In experiments on O2 (solid) at ambient pressure, the refractive index is 1.25 (4 K).
Task: estimate the HSE06+D3(BJ) result for oxygen [R-3m] (at 1.5 GPa).
Answer: onset of strong absorption (10 per μm) 8.580 eV, reflectance at 589 nm 2.813 %, refractive index at 589 nm 1.403, extinction coefficient at 589 nm 0.000, refractive index at 193 nm 1.533 and extinction coefficient at 193 nm 0.000

Task: estimate the HSE06 result for Ca3In3Sn2VO14 [P321].
Answer: onset of strong absorption (10 per μm) 3.361 eV, reflectance at 589 nm 11.70 %, refractive index at 589 nm 2.040, refractive index at 193 nm 1.988 and extinction coefficient at 193 nm 0.822

Task: estimate the HSE06 result for SnPt2S4Se2 [P3m1].
Answer: onset of strong absorption (10 per μm) 1.870 eV, reflectance at 589 nm 42.30 %, refractive index at 589 nm 4.573, extinction coefficient at 589 nm 0.800, refractive index at 193 nm 2.340 and extinction coefficient at 193 nm 1.590

Task: estimate the B1WC result for silver gallium oxide [Pna21].
Answer: onset of strong absorption (10 per μm) 3.501 eV, reflectance at 589 nm 12.52 %, refractive index at 589 nm 2.057, extinction coefficient at 589 nm 0.245, refractive index at 193 nm 1.997 and extinction coefficient at 193 nm 0.547

Q: What does M06-HF give for Pb3HgSSe3 [Pm] (on the lattice of Cd3HgSSe3)?
A: The onset of strong absorption (10 per μm) is 6.058 eV, the reflectance at 589 nm is 17.84 %, the refractive index at 589 nm is 2.462, the extinction coefficient at 589 nm is 0.000, the refractive index at 193 nm is 3.597 and the extinction coefficient at 193 nm is 0.287.

Q: What does r2SCANh give for Cs2LiRhF6 [Fm-3m]?
A: The onset of strong absorption (10 per μm) is 6.556 eV, the reflectance at 589 nm is 5.858 %, the refractive index at 589 nm is 1.639, the extinction coefficient at 589 nm is 0.000, the refractive index at 193 nm is 2.068 and the extinction coefficient at 193 nm is 0.066.

Q: What does HLE17 give for Y2ScAlN4 [I-4m2]?
A: The onset of strong absorption (10 per μm) is 1.994 eV, the reflectance at 589 nm is 27.96 %, the refractive index at 589 nm is 3.146, the extinction coefficient at 589 nm is 0.527, the refractive index at 193 nm is 2.138 and the extinction coefficient at 193 nm is 1.461.

Q: What does r2SCANh give for CaLaBiZrO6 [R3]?
A: The onset of strong absorption (10 per μm) is 5.169 eV, the reflectance at 589 nm is 13.05 %, the refractive index at 589 nm is 2.131, the extinction coefficient at 589 nm is 0.000, the refractive index at 193 nm is 3.010 and the extinction coefficient at 193 nm is 0.867.

Q: What does HSE06 give for Ag3P11 [Cm] (+2% biaxial strain in the (100) plane)?
A: The onset of strong absorption (10 per μm) is 2.407 eV, the reflectance at 589 nm is 33.61 %, the refractive index at 589 nm is 3.756, the extinction coefficient at 589 nm is 0.106, the refractive index at 193 nm is 1.936 and the extinction coefficient at 193 nm is 2.240.

Q: What does r2SCAN give for Cs6TaNbPo8 [P-43m]?
A: The onset of strong absorption (10 per μm) is 1.853 eV, the reflectance at 589 nm is 23.59 %, the refractive index at 589 nm is 2.715, the extinction coefficient at 589 nm is 0.643, the refractive index at 193 nm is 1.459 and the extinction coefficient at 193 nm is 1.176.

Q: What does PBEsol give for Cu2ZnSiSe4 [Pmn21] (at 2 GPa)?
A: The onset of strong absorption (10 per μm) is 2.280 eV, the reflectance at 589 nm is 31.72 %, the refractive index at 589 nm is 3.546, the extinction coefficient at 589 nm is 0.326, the refractive index at 193 nm is 2.013 and the extinction coefficient at 193 nm is 2.191.

Task: estimate the HSE06 result for magnesium hexafluorogermanate [P-31c] (on the lattice of MgTiF6).
Answer: onset of strong absorption (10 per μm) 8.992 eV, reflectance at 589 nm 2.380 %, refractive index at 589 nm 1.365, extinction coefficient at 589 nm 0.000, refractive index at 193 nm 1.427 and extinction coefficient at 193 nm 0.000

When unstrained BeO (hexagonal, P63mc) is measured, the refractive index is 1.72 (at 589 nm).
Q: What does HSE06 give for β-beryllium oxide (+3% biaxial strain in the (100) plane)?
A: The onset of strong absorption (10 per μm) is 9.462 eV, the reflectance at 589 nm is 5.741 %, the refractive index at 589 nm is 1.630, the extinction coefficient at 589 nm is 0.000, the refractive index at 193 nm is 1.732 and the extinction coefficient at 193 nm is 0.000.

Measurements on unstrained WO3 (P21/c) find a refractive index of 2.5 (single crystal, 298 K, mean of principal indices, modified Chaulnes method).
Task: estimate the HSE06 result for tetragonal WO3 [P4/ncc] (-0.75% uniaxial strain along [001]).
Answer: onset of strong absorption (10 per μm) 2.982 eV, refractive index at 589 nm 2.738, refractive index at 193 nm 1.734 and extinction coefficient at 193 nm 1.927

Task: estimate the r2SCAN result for MgZnBiSbN4 [Pc] (+1% biaxial strain in the (001) plane).
Answer: onset of strong absorption (10 per μm) 1.946 eV, reflectance at 589 nm 38.83 %, refractive index at 589 nm 3.858, extinction coefficient at 589 nm 1.276, refractive index at 193 nm 2.115 and extinction coefficient at 193 nm 1.413

Q: What does PBEsol give for silver tetracyanoborate [P-43m] (-1.6% biaxial strain in the (001) plane)?
A: The onset of strong absorption (10 per μm) is 4.170 eV, the reflectance at 589 nm is 8.077 %, the refractive index at 589 nm is 1.794, the extinction coefficient at 589 nm is 0.000, the refractive index at 193 nm is 2.058 and the extinction coefficient at 193 nm is 0.131.

Q: What does PBEsol give for Sr8SnPbO12 [R-3] (-2% uniaxial strain along [11-20])?
A: The onset of strong absorption (10 per μm) is 3.264 eV, the reflectance at 589 nm is 13.91 %, the refractive index at 589 nm is 2.190, the extinction coefficient at 589 nm is 0.000, the refractive index at 193 nm is 2.252 and the extinction coefficient at 193 nm is 0.832.

Q: What does HSE06 give for lithium barium orthosilicate [I-42m] (-1% biaxial strain in the (100) plane)?
A: The onset of strong absorption (10 per μm) is 7.650 eV, the reflectance at 589 nm is 6.843 %, the refractive index at 589 nm is 1.709, the extinction coefficient at 589 nm is 0.000, the refractive index at 193 nm is 1.945 and the extinction coefficient at 193 nm is 0.000.

Task: estimate the PBEsol result for Zn3InAlSe6 [R3] (+1.5% biaxial strain in the (0001) plane).
Answer: onset of strong absorption (10 per μm) 2.719 eV, reflectance at 589 nm 26.50 %, refractive index at 589 nm 3.107, extinction coefficient at 589 nm 0.205, refractive index at 193 nm 1.963 and extinction coefficient at 193 nm 2.300

Task: estimate the HSE06 result for CsAgCdS2 [I-4m2].
Answer: onset of strong absorption (10 per μm) 3.478 eV, reflectance at 589 nm 16.88 %, refractive index at 589 nm 2.394, extinction coefficient at 589 nm 0.024, refractive index at 193 nm 2.292 and extinction coefficient at 193 nm 1.082

Task: estimate the HSE06 result for barium indate [C2/m].
Answer: onset of strong absorption (10 per μm) 4.231 eV, reflectance at 589 nm 10.99 %, refractive index at 589 nm 1.992, extinction coefficient at 589 nm 0.000, refractive index at 193 nm 2.297 and extinction coefficient at 193 nm 0.650

Task: estimate the r2SCAN result for Li2Ge2Te3 [C2/m].
Answer: onset of strong absorption (10 per μm) 1.240 eV, reflectance at 589 nm 51.89 %, refractive index at 589 nm 3.581, extinction coefficient at 589 nm 2.965, refractive index at 193 nm 1.277 and extinction coefficient at 193 nm 1.611

Q: What does QSGW give for In2PbZrO6 [R3]?
A: The onset of strong absorption (10 per μm) is 5.010 eV, the reflectance at 589 nm is 12.50 %, the refractive index at 589 nm is 2.094, the extinction coefficient at 589 nm is 0.000, the refractive index at 193 nm is 2.794 and the extinction coefficient at 193 nm is 0.759.

Q: What does GW (G0W0@HSE06) give for ZrSeTe [I212121] (+1% uniaxial strain along [010], other dimensions held)?
A: The onset of strong absorption (10 per μm) is 2.799 eV, the reflectance at 589 nm is 21.77 %, the refractive index at 589 nm is 2.749, the extinction coefficient at 589 nm is 0.000, the refractive index at 193 nm is 1.468 and the extinction coefficient at 193 nm is 1.494.